Computed values

the reaction CH2CCHCCH2* → CH2CCHCCH* + H* on Al-terminated θ-CuAl2(001)
functional: rev-vdW-DF2
remark: this method missed its lab check
energy barrier for the surface reaction from the adsorbed initial state: 1.12 eV

SiF4/α-cristobalite SiO2(101), single-silanol density 4.9 nm⁻², molecularly adsorbed at 0.61 per nm²
functional: r2SCAN+rVV10
remark: this method missed its lab check
E_ads (negative for stable adsorption): -0.36 eV

low-density non-crystalline InGaZnO4 (mass density 4.75 g/cm³), O atom (neighbours Zn at 1.93 Å (which has 4 O), In at 2.02 Å (4 O), In at 2.19 Å (5 O); 3.36 Å from the defect) at an O vacancy (charge +1; the missing O was bonded to 2 In and 1 Ga; nearest metals Ga at 1.8 Å, In at 2.1 Å, Zn at 3.3 Å, In at 3.5 Å and In at 3.7 Å)
functional: r2SCAN meta-GGA
remark: not checked against measurements; a learned potential made the glass; this form is never the stable one in HSE06
¹⁷O isotropic hfcc: -26.9 MHz
smallest-magnitude principal value of the ¹⁷O hyperfine tensor: -14.4 MHz
¹⁷O hyperfine coupling Ayy (intermediate-magnitude principal value): -14.7 MHz
principal ¹⁷O HFCC (largest in magnitude): -51.6 MHz

HfCl4 adsorbed on GaN(0001), with three Cl for every four top Ga atoms, coverage 0.95 per nm², intact
functional: r2SCAN+rVV10
remark: the slab has an unscreened polarization field; a bond of the surface opens
shortest bond from adsorbate Hf to surface Cl: 2.64 angstrom
shortest bond from adsorbate Cl to surface Ga: 2.22 angstrom
largest-magnitude change in Hf-Cl bond length on adsorption (signed): 0.340 angstrom

gas-phase reaction SiH2(NEt2)2 + HF → SiHF(NEt2)2 + H2
functional: ωB97M-V//PBE0-D3(BJ)
enthalpy of reaction at 298 K: -150.4 kJ mol⁻¹
ΔG_rxn at 298 K and 1 bar: -141 kJ mol⁻¹
ΔG_rxn at 500 K and 1 bar: -135 kJ mol⁻¹
ΔG_rxn at 700 K and 1 bar: -130 kJ mol⁻¹

In–Sb bond oxidation in InCl2(H2O)-SbH2 (InSb cluster model) by aqueous H2O2, 3 additional explicit water molecules, 1 M etchant, stepwise oxidation
functional: ωB97M-V/SMD//B3LYP-D4
remark: this method missed its lab check; B3LYP-D4 and ωB97M-V disagree, so the saddle may be misplaced; probably too high, as this functional overestimates saddles with a long O-O bond; the metal has fewer neighbors than in many solids, so may react far more easily than its film; the metal may hold too few waters; ωB97M-V's barriers on metals are below measured ones
ΔG‡(25 °C, largest rise from reactants or any earlier minimum): 122.5 kJ mol⁻¹
log10 of the Eyring rate constant per bond (s⁻¹) at 25 °C and 1 M etchant: -8.7

InP(100)-(2×2), ending in P dimers with one H each, etch step *PH + HBr(g) → Br (on 2 In) + *PH-H (HBr splitting its H-Br bond), in-plane supercell area: 1.39 nm2
functional: rev-vdW-DF2//r2SCAN+rVV10
remark: not checked against measurements
pre-reaction adsorption energy, negative for a bound state: -0.42 eV
ΔE from the separated reactants to the product: -1.18 eV

gas-phase dissociation MoOCl(OiPr) → MoOCl + OiPr
functional: B2GP-PLYP-D3(BJ)//ωB97X-D3(BJ)
remark: not checked against measurements
bond cleavage energy at 0 K: 4.36 eV

CH3CCHC(CH3)O(a) → CH3CCHCCH3(a) + O(a) on CoSi(100)-Co/Si
functional: harmonic transition-state theory on RPBE//rev-vdW-DF2
log10(kf/s⁻¹) at 200 °C: 8.3
log10(kf/s⁻¹) at 300 °C: 9.2
log10(kf/s⁻¹) at 400 °C: 9.8
log₁₀(k_−1/s⁻¹), reverse step, per site with θ = 1 for each reacting adsorbate, T = 300 °C: 8.4

I⁺ fragment ion production via e⁻ + LuI2 → LuI + I⁺ + 2e⁻ in the gas phase
functional: r2SCAN-D4//ωB97X-D3(BJ)
remark: not checked against measurements; includes a large, rough spin-orbit shift
Eth (thermochemical, 0 K): 13.86 eV

hexagonal titanium(III) phosphide (space group No. 194)
functional: optB88-vdW//rev-vdW-DF2
remark: not checked against measurements
harmonic formation enthalpy at 298 K relative to solid Ti and black P: -1.240 eV/atom

Ti_5 on single-layer WS2, energetically preferred 3D or upright adsorption geometry
functional: r2SCAN+rVV10
shortest Ti-Ti internuclear distance in the cluster: 2.53 angstrom
d_min(S_surf): 2.28 angstrom
cluster net charge from Bader analysis: 3.22 e
total Hirshfeld spin moment of the cluster: 1.7 μB
E_adh (vs. isolated cluster at its as-adsorbed geometry, positive if bound): 6.70 eV

hydroxylated α-Al2O3(0001), with 15.3 bridging OH per nm², band of the O-H stretch of hydrogen-bonded OH bonded to two Al (the 2nd highest in wavenumber of 3 such; 3 modes per cell) at the reacting site after the step O-H* + MoF6 → O-MoF5* + HF, 1.4 nm² cell
functional: rev-vdW-DF2
remark: such values missed their lab check in r2SCAN+rVV10; the product may have lower forms
intensity-weighted centroid of the harmonic frequencies: 3626 cm⁻¹

Pca2₁ HfO2 with 3.12% Ba on cation sites, compensated by vacancies on 1.56% of O sites, (001) film with εxx = εyy = -2% in the film plane, one Hf31BaO63 SQS supercell, homogeneous reversal via space group Pbcm, O atoms traversing the cation planes
functional: r2SCAN+rVV10
transition-state cell volume normalized per cation site: 32.38 Å3
calculated Eg (at the transition state): 4.11 eV

amorphous indium gallium zinc oxide with an atomic ratio of In:Ga:Zn = 2:1:1, In atom (bonded to 5 O; 3.90 Å from the defect) at an O vacancy holding one H (charge -1; as H on metal; the missing O was bonded to 1 In and 2 Ga; nearest metals Ga at 1.8 Å, In at 2.1 Å, Ga at 2.7 Å, In at 3.2 Å and Zn at 3.3 Å)
functional: HSE06 on r2SCAN geometries
remark: such values missed their lab check, which had only other elements; a learned potential made the glass; it may ionize in a larger cell; metals trap two of the electrons, and in HSE06 such forms are almost never as stable as charge +1; includes a lasting rearrangement of the glass
¹¹⁵In quadrupolar coupling constant C_Q: -274 MHz

the reaction CCCC* → 2 C2* on Si-terminated CoSi2(111)
functional: rev-vdW-DF2
remark: the surface itself rearranges
C···C distance in the TS, breaking bond: 2.16 angstrom
abs(ν_imag) at the TS, rigid slab: 319 cm⁻¹
net Bader charge of the adsorbate at the transition state: -3.71 e
zero-point vibrational energy correction to the forward reaction barrier: -0.07 eV

Ta(CH3O)4(ads) → Ta(CH3O)3(ads) + CH3O(ads) on TaSi2(10-12) with Si termination
functional: optB88-vdW//rev-vdW-DF2
remark: this method puts whole depositions too far uphill; the surface itself rearranges
ΔrE for separately adsorbed species: -0.10 eV

the aqueous cleavage of the B-N bond of B(OH)2-NHSiH3 (a cluster model of SiBN) by HF, 3 further explicit waters, etchant at 1 mol/L, associative path
functional: r2SCAN-D4/SMD//B3LYP-D4
remark: this method missed its lab check
ΔGRC relative to isolated reactants (T = 25 °C): 14.4 kJ mol⁻¹
Gibbs free energy difference ΔG at 25 °C of transition state 1 (B-F formation accompanied by H transfer) with respect to the sum of the isolated reactants: 66.4 kJ mol⁻¹
ΔG for forming the first intermediate, an adduct, from the separate reactants at 25 °C: 42.8 kJ mol⁻¹
ΔG(TS2, 2 H transfers) vs. separated reactants at 25 °C: 40.6 kJ mol⁻¹
free energy of intermediate 2 (an adduct) with respect to the isolated reactants at 25 °C: -2.3 kJ mol⁻¹
G(TS3, B-N breaking) − ΣG(isolated reactants) at 25 °C: 11.1 kJ mol⁻¹

amorphous HfO2 with 6.7 OH per nm², reaction O-H* + MoCl5 → O-MoCl4* + HCl at a full inhibitor layer of (dimethylamino)trimethylsilane (bound by SiMe3(NMe2) + H* → SiC3H9* + C2H7N; 2.5 per nm²), less one molecule per cell,, 1.19 nm² cell
functional: HSE06-D3(BJ)//r2SCAN+rVV10
remark: not checked against measurements; from a constrained structure, not a true saddle; one patch of a glass that a learned potential made; the true top may be higher
saddle-point energy relative to the isolated reactants: -0.43 eV
Ea from the adsorbed state: 2.18 eV
TS energy on the inhibited surface relative to that on the uninhibited surface, each at its best site: 1.93 eV

clean Si(111)-2×2 with adatoms, reaction Ga(CH3)3(g) → Ga(CH3)2* + CH3* (dissociative adsorption; Ga(CH3)2 goes to the Si rest atom and CH3 to the Si adatom) at an adatom and the nearest rest atom (bare Si and bare Si), computational cell spanning 1.54 nm^2
functional: r2SCAN+rVV10
change in outward dipole moment per cell from the initial surface to the transition state: 0.06 e Å
net Hirshfeld charge on the reacting Ga centre at the saddle point: 0.29 e
net Hirshfeld charge on the reacting C centre at the saddle point: -0.20 e
change in the cell's outward dipole (with the products adsorbed, from the surface before the step): 0.41 e Å

the reaction CH2C(C)O* → CH2CO* + C* on Pt(111)
functional: harmonic transition-state theory on rev-vdW-DF2
remark: this method missed its lab check on barriers
log10(kf/s⁻¹) at 200 °C: 6.1
log10(kf/s⁻¹) at 300 °C: 7.3
log10(kf/s⁻¹) at 400 °C: 8.1
log₁₀(k_−1/s⁻¹), reverse step, per site with θ = 1 for each reacting adsorbate, T = 300 °C: 3.9

amorphous Ga2O3, O atom (bonded to 3 Ga at 1.87 to 1.93 Å) (the lower in coupling of 2 such), defect-free, quenched sample 1
functional: HSE06 on r2SCAN geometries
remark: such values missed their lab check; a learned potential made the glass
¹⁷O C_Q: 6.05 MHz

detachment of acac from SiH3 in SiH3OC(CH3)(CHC(CH3)(O))* on Ru(0001), with both fragments remaining adsorbed, acac: acetylacetonate
functional: harmonic transition-state theory on rev-vdW-DF2
remark: this method missed its lab check on barriers; it probably has a faster way to split; only an estimate, as no saddle converged; a reactant or product has no intact minimum
log₁₀(k_−1/s⁻¹), reverse step, per site with θ = 1 for each reacting adsorbate, T = 300 °C: 4.5

orthorhombic Pca2_1 Hf0.5Zr0.5O2 with Al and Ga on 6.25% and 6.25% of the cation sites and compensating V_O on 3.12% of the O sites, zero stress, one Hf14Zr14Al2Ga2O62 special quasirandom structure (SQS)
functional: r2SCAN+rVV10
remark: not checked against measurements; the polar phase is strongly distorted
Hill bulk modulus, BH: 190 GPa
VRH shear modulus: 82 GPa